DFT results

Calculations on SrPb₂Bi in P4/mmm (+0.8% biaxial strain in the (110) plane) with GGA-PBEsol yield a lowest optical phonon at the zone centre (negative if imaginary) of 34.21 cm⁻¹.

Calculations on MnIrTe in F4̄3m with optB88-vdW yield a lowest optical phonon at the zone centre (negative if imaginary) of 151.8 cm⁻¹.

With GGA-PBEsol, we obtain for Co₄Ga₃Ge in P4/mmm a lowest optical phonon at the zone centre (negative if imaginary) of 76.55 cm⁻¹.

With GGA-PBEsol, we obtain for hafnium(IV) nitride (Hf₃N₄) in Pnma a lowest optical phonon at the zone centre (negative if imaginary) of 50.00 cm⁻¹.

With MACE-MPA-0 (machine-learned potential), we obtain for LaPtAsO₆ in P312 a lowest optical phonon at the zone centre (negative if imaginary) of 102.3 cm⁻¹.

With MACE-MPA-0 (machine-learned potential), we obtain for MgO in R3m (on the lattice of ZnO) a lowest optical phonon at the zone centre (negative if imaginary) of 98.59 cm⁻¹.

With GGA-PBEsol, we obtain for PdIn in Pm-3m (+0.75% uniaxial strain along [111]) a lowest optical phonon at the zone centre (negative if imaginary) of 138.3 cm⁻¹.

With EAM (force field), we obtain for alpha-cobalt in P6₃/mmc (+2% uniaxial strain along [1-100]) a lowest optical phonon at the zone centre (negative if imaginary) of 161.8 cm⁻¹.

Calculations on Mg₃STe₂ in Imm2 with r2SCAN meta-GGA yield a lowest optical phonon at the zone centre (negative if imaginary) of 56.86 cm⁻¹.

Calculations on LaPtN in P4₂/mmc with MACE-MPA-0 (machine-learned potential) yield a lowest optical phonon at the zone centre (negative if imaginary) of -52.88 cm⁻¹.

With r2SCAN meta-GGA, we obtain for In₇P₂As₂Sb₃ in R3m a lowest optical phonon at the zone centre (negative if imaginary) of 22.92 cm⁻¹.

Calculations on La₂Co₃Ge in R3̄m (on the lattice of La2Rh3Ge) with r2SCAN meta-GGA yield a lowest optical phonon at the zone centre (negative if imaginary) of -48.34 cm⁻¹.

With PET-MAD-S 1.6 (machine-learned potential), we obtain for BaCaCdP₂ in Cmc2₁ a lowest optical phonon at the zone centre (negative if imaginary) of 62.27 cm⁻¹, a mean lattice thermal conductivity at 300 K of 2.472 W/(m K) and a mean lattice thermal conductivity at 300 K with a single isotope of each element of 2.489 W/(m K).

Calculations on Ti₂Ru₃PtAl₂ in P4/mmm with PET-OMAD-S (machine-learned potential) yield a lowest optical phonon at the zone centre (negative if imaginary) of 75.92 cm⁻¹.

Calculations on Ni₅Ge in C2/m with GGA-PBEsol yield a lowest optical phonon at the zone centre (negative if imaginary) of 149.9 cm⁻¹.

Calculations on wurtzite magnesium telluride (-2% uniaxial strain along [11-20]) with BLYP yield a lowest optical phonon at the zone centre (negative if imaginary) of 45.70 cm⁻¹.

Calculations on Cd2Hg3STe4 in Cm (-2.4% uniaxial strain along [010]) with Stillinger-Weber (force field) yield a lowest optical phonon at the zone centre (negative if imaginary) of 37.28 cm⁻¹.

With GGA-PBEsol, we obtain for InSbS₄ in C2/m a lowest optical phonon at the zone centre (negative if imaginary) of 66.53 cm⁻¹.

Calculations on NiSi2 in Fm-3m (-1.5% biaxial strain in the (110) plane) with GFN1-xTB (tight binding) yield a lowest optical phonon at the zone centre (negative if imaginary) of 151.1 cm⁻¹.

Calculations on BaHfSb2O8 in P-3m1 with SevenNet-0 (machine-learned potential) yield a lowest optical phonon at the zone centre (negative if imaginary) of -67.22 cm⁻¹.

Calculations on Y₃C₂ in R3̄m with HSE06+D3(BJ) yield a lowest optical phonon at the zone centre (negative if imaginary) of 87.34 cm⁻¹.

With GGA-PBEsol, we obtain for WTaMoRu in P4mm a lowest optical phonon at the zone centre (negative if imaginary) of 110.0 cm⁻¹, a resistivity from phonons at 300 K (in the basal plane) of 49.57 μΩ cm, a resistivity from phonons at 300 K (along c) of 59.67 μΩ cm, an electron-phonon coupling constant λ of 1.028 and an electrons' mean free path at 300 K of 3.391 nm.

With HSE06 hybrid DFT, we obtain for Cd3ZnO4 in P-43m (+1% biaxial strain in the (110) plane, other dimensions held) a lowest optical phonon at the zone centre (negative if imaginary) of 85.75 cm⁻¹.

With r2SCAN meta-GGA, we obtain for Pb₄GeSn₃ in Cmm2 (+3.6% uniaxial strain along [001], other dimensions held) a lowest optical phonon at the zone centre (negative if imaginary) of 17.80 cm⁻¹.

Calculations on Cu₂PS₄ in I4̄2m (+2.4% biaxial strain in the (001) plane, other dimensions held) with GGA-PBEsol yield a lowest optical phonon at the zone centre (negative if imaginary) of 90.07 cm⁻¹.

Calculations on Ta₃Si₄ in I4/mmm with GGA-PBEsol yield a lowest optical phonon at the zone centre (negative if imaginary) of 106.9 cm⁻¹, a resistivity from phonons at 300 K (in the basal plane) of 11.01 μΩ cm, a resistivity from phonons at 300 K (along c) of 57.23 μΩ cm, an electron-phonon coupling constant λ of 0.354 and an electrons' mean free path at 300 K of 8.116 nm.

With GGA-PBEsol, we obtain for LiTi2As3 in P-4m2 a lowest optical phonon at the zone centre (negative if imaginary) of 78.83 cm⁻¹.

With MACE-MPA-0 (machine-learned potential), we obtain for Sr₈Co₃Ru in Pm3̄m a lowest optical phonon at the zone centre (negative if imaginary) of -29.29 cm⁻¹.

With HSE06 hybrid DFT, we obtain for CuNb5 in Cmmm a lowest optical phonon at the zone centre (negative if imaginary) of 103.0 cm⁻¹.

Calculations on SnGeCO₆ in P312 with GGA-PBEsol yield a lowest optical phonon at the zone centre (negative if imaginary) of -471.1 cm⁻¹.

Calculations on Li3Zn in I4/mmm (on the lattice of Pd3Zn) with HSE06 hybrid DFT yield a lowest optical phonon at the zone centre (negative if imaginary) of 192.4 cm⁻¹.

With MACE-MPA-0 (machine-learned potential), we obtain for Hf₃NbAl₂ in P3̄m1 a lowest optical phonon at the zone centre (negative if imaginary) of 59.66 cm⁻¹.